{"compound": "Ca5(AsO4)3F", "space_group": "P-1", "system": "(001) surface, ending in CaF over As", "method": "r2SCAN", "energy of occupied surface states above the valence band maximum [eV]": 1.88, "depth of empty surface states below the conduction band minimum [eV]": 2.50, "directionally averaged tensile surface stress [N/m]": -1.1}
{"compound": "α-SrSiO3", "space_group": "C2/c", "system": "(11-1) surface, ending in half a plane of O over SiO, half a plane of O and Sr", "method": "r2SCAN", "energy of occupied surface states above the valence band maximum [eV]": 0.87, "depth of empty surface states below the conduction band minimum [eV]": 0.27, "directionally averaged tensile surface stress [N/m]": -0.1}
{"compound": "CaNb(PO4)2(11-1)", "space_group": "#12", "system": "top layer a half layer of CaO2, then O", "method": "r2SCAN", "energy of occupied surface states above the valence band maximum [eV]": 0.11, "directionally averaged tensile surface stress [N/m]": -0.2}
{"compound": "Ba9La2S12(110)", "space_group": "#12", "system": "top layer S, then Ba, S, Ba, S and Ba", "method": "r²SCAN+rVV10", "energy of occupied surface states above the valence band maximum [eV]": 0.34, "directionally averaged tensile surface stress [N/m]": 0.2}
{"compound": "Na5WO4N", "space_group": "Cmc21", "system": "(110) surface, ending in NaO over NaO and NaWO", "method": "r2SCAN", "energy of occupied surface states above the valence band maximum [eV]": 0.78, "depth of empty surface states below the conduction band minimum [eV]": 0.38, "directionally averaged tensile surface stress [N/m]": 0.1}
{"compound": "ZnGaAlO4", "space_group": "Imma", "system": "(100) surface, ending in half a plane of O over half a plane of Al, half a plane of O and ZnGaO2", "method": "r2SCAN", "energy of occupied surface states above the valence band maximum [eV]": 0.99, "depth of empty surface states below the conduction band minimum [eV]": 0.48, "directionally averaged tensile surface stress [N/m]": -0.3}
{"compound": "FeCrO3(01-12)", "space_group": "#148", "system": "top layer 2 O, then Fe", "method": "r²SCAN+U", "energy of occupied surface states above the valence band maximum [eV]": 0.24, "directionally averaged tensile surface stress [N/m]": 0.5}
{"compound": "strontium gallate (SrGa2O4)", "space_group": "#14", "system": "(100) surface, top layer O, then Sr", "method": "r2SCAN", "energy of occupied surface states above the valence band maximum [eV]": 0.71, "directionally averaged tensile surface stress [N/m]": 0.0}
{"compound": "BiSb3S6(10-1)", "space_group": "#11", "system": "top layer S, then Sb and S", "method": "r²SCAN+rVV10", "energy of occupied surface states above the valence band maximum [eV]": 0.34, "directionally averaged tensile surface stress [N/m]": 0.2}
{"compound": "alpha-cristobalite silicon dioxide(001)", "space_group": "#92", "system": "top layer O, then Si", "method": "r2SCAN", "energy of occupied surface states above the valence band maximum [eV]": 1.58, "depth of empty surface states below the conduction band minimum [eV]": 0.27, "directionally averaged tensile surface stress [N/m]": -0.4}
{"compound": "Ba3Ge2B6O16(010)", "space_group": "#2", "system": "top layer Ba, then O", "method": "r2SCAN", "energy of occupied surface states above the valence band maximum [eV]": 0.39, "directionally averaged tensile surface stress [N/m]": -0.8}
{"compound": "Ba2CaF6(013)", "space_group": "#71", "system": "top layer F, then 2 F", "method": "r2SCAN", "energy of occupied surface states above the valence band maximum [eV]": 0.39, "depth of empty surface states below the conduction band minimum [eV]": 0.17, "directionally averaged tensile surface stress [N/m]": 1.1}
{"compound": "Sr4CaO5(001)", "space_group": "#87", "system": "top layer Sr4CaO5, then Sr4CaO5", "method": "r2SCAN", "energy of occupied surface states above the valence band maximum [eV]": 0.21, "depth of empty surface states below the conduction band minimum [eV]": 0.60, "directionally averaged tensile surface stress [N/m]": 1.7}
{"compound": "Sr3NiInO6(001)", "space_group": "#15", "system": "top layer a half layer of Ni, then O", "method": "r²SCAN+U", "energy of occupied surface states above the valence band maximum [eV]": 0.15, "directionally averaged tensile surface stress [N/m]": -0.1}
{"compound": "WSi2O6(110)", "space_group": "#15", "system": "top layer O, then WO", "method": "r²SCAN+U", "energy of occupied surface states above the valence band maximum [eV]": 0.19, "directionally averaged tensile surface stress [N/m]": 2.4}
{"compound": "orthorhombic beryllium silicon nitride(100)", "space_group": "#33", "system": "top layer BeSiN2, then BeSiN2", "method": "r2SCAN", "energy of occupied surface states above the valence band maximum [eV]": 0.94, "depth of empty surface states below the conduction band minimum [eV]": 2.02, "directionally averaged tensile surface stress [N/m]": -1.6}
{"compound": "SrHo2S4", "space_group": "Pnma", "system": "(001) surface, ending in S over S and Sr", "method": "r2SCAN", "remark": "4f levels left out", "energy of occupied surface states above the valence band maximum [eV]": 0.11, "directionally averaged tensile surface stress [N/m]": 0.5}
{"compound": "AgAlGe2O6(110)", "space_group": "#15", "system": "top layer O, then Ag", "method": "r2SCAN", "energy of occupied surface states above the valence band maximum [eV]": 0.85, "depth of empty surface states below the conduction band minimum [eV]": 0.12, "directionally averaged tensile surface stress [N/m]": 1.8}
{"compound": "α-nickel(II) orthosilicate(110)", "system": "top layer a half layer of Ni, then 2 O, SiO, O, Ni, a half layer of Ni and Ni", "method": "r²SCAN+U", "energy of occupied surface states above the valence band maximum [eV]": 0.17, "depth of empty surface states below the conduction band minimum [eV]": 2.38, "directionally averaged tensile surface stress [N/m]": -0.7}
{"compound": "Ba2Pd(PO4)2(20-1)", "space_group": "#12", "system": "top layer Ba, then O", "method": "r2SCAN", "energy of occupied surface states above the valence band maximum [eV]": 0.18, "directionally averaged tensile surface stress [N/m]": -0.2}
{"compound": "Y3ZrO6(01-12)", "space_group": "#148", "system": "top layer YO2, then Y", "method": "r2SCAN", "energy of occupied surface states above the valence band maximum [eV]": 0.20, "directionally averaged tensile surface stress [N/m]": 0.0}
{"compound": "Bi2Mg4O9(10-10)", "space_group": "#165", "system": "top layer O, then Mg2O, O, O and Bi2O", "method": "r2SCAN", "energy of occupied surface states above the valence band maximum [eV]": 0.27, "directionally averaged tensile surface stress [N/m]": -0.6}
{"compound": "Li2B10H10", "space_group": "P6422", "system": "(10-11) surface, ending in H (out of BH4) over half a plane of H, B, LiH, BH3 (out of BH4) and B", "method": "r2SCAN", "energy of occupied surface states above the valence band maximum [eV]": 0.29, "directionally averaged tensile surface stress [N/m]": 0.0}
{"compound": "CaCrP2O7", "space_group": "P-1", "system": "(001) surface, ending in O over O", "method": "r²SCAN+U", "energy of occupied surface states above the valence band maximum [eV]": 0.11, "directionally averaged tensile surface stress [N/m]": 1.0}
{"compound": "BiIn2S4", "space_group": "P4/nnc", "system": "(110) surface, ending in half a plane of Bi over S", "method": "r²SCAN+rVV10", "energy of occupied surface states above the valence band maximum [eV]": 0.14, "depth of empty surface states below the conduction band minimum [eV]": 0.31, "directionally averaged tensile surface stress [N/m]": 0.1}
{"compound": "LaZr2F11(100)", "space_group": "#72", "system": "top layer 2 F, then ZrF", "method": "r2SCAN", "energy of occupied surface states above the valence band maximum [eV]": 0.48, "directionally averaged tensile surface stress [N/m]": 0.1}
{"compound": "CaB2C2(103)", "space_group": "#140", "system": "top layer BC, then Ca", "method": "r2SCAN", "energy of occupied surface states above the valence band maximum [eV]": 0.16, "directionally averaged tensile surface stress [N/m]": 1.0}
{"compound": "MgFe2O4", "space_group": "Fd-3m", "system": "(310) surface, ending in half a plane of FeO2 over O", "method": "r²SCAN+U", "energy of occupied surface states above the valence band maximum [eV]": 0.59, "directionally averaged tensile surface stress [N/m]": 0.2}
{"compound": "α-PbO2-type germanium oxide(021)", "system": "top layer O, then O and Ge", "method": "r2SCAN", "energy of occupied surface states above the valence band maximum [eV]": 0.32, "directionally averaged tensile surface stress [N/m]": 0.7}
{"compound": "C4H8Cl2NpO3(001)", "space_group": "#15", "system": "top layer HCl, then H", "method": "r²SCAN+rVV10", "energy of occupied surface states above the valence band maximum [eV]": 0.38, "directionally averaged tensile surface stress [N/m]": 0.1}
{"compound": "aluminium sulphide (Al2S3)", "space_group": "#167", "system": "(10-11) surface, top layer S, then Al, S and Al", "method": "r2SCAN", "energy of occupied surface states above the valence band maximum [eV]": 0.56, "directionally averaged tensile surface stress [N/m]": 1.3}
{"compound": "cubic stannic oxide(111)", "space_group": "#205", "system": "top layer 3 O, then Sn4O2", "method": "r2SCAN", "energy of occupied surface states above the valence band maximum [eV]": 0.40, "directionally averaged tensile surface stress [N/m]": 3.5}